First-principles data

## reaction Ir(MeCp)(chd)* + O* → Ir(cyclo[CH2CHCHCHCHCH])(MeCp)* + OH* on Ir(100), chd: 1,3-cyclohexadiene
harmonic transition-state theory on r2SCAN+rVV10//rev-vdW-DF2 results
remark: the same calculation in rev-vdW-DF2 missed its lab check on barriers; a bond is so stretched that an adsorbate may be little more than its pieces; an adsorbate's ring lies on the surface, and has nearly left its metal; DFT didn't follow the whole path
log10 of the reverse reaction rate per site in s⁻¹ at unit coverages and 300 °C: -4.5

## HCOOH* → HCO* + OH* step on acac-precovered Mo(110) (2.3 acac nm⁻²), 1.75 nm² cell, acac: acetylacetonate
harmonic transition-state theory on rev-vdW-DF2 results
remark: this method missed its lab check on clean surfaces' barriers; the layer rearranges into a higher form than its reference, and a lower one may exist; the layer rearranges into a lower form than its reference; the layer has a lower arrangement that the search missed
log10 of the reverse reaction rate per site in s⁻¹ at unit coverages and 300 °C: -5.5

## reaction RuCp2* → Ru(Cp)* + (Cp)* on Ru(10-15)
harmonic transition-state theory on r2SCAN+rVV10//rev-vdW-DF2 results
remark: the same calculation in rev-vdW-DF2 missed its lab check on barriers; an adsorbate's ring lies on the surface, and has nearly left its metal; DFT didn't follow the whole path
log10 of the reverse reaction rate per site in s⁻¹ at unit coverages and 300 °C: -3.4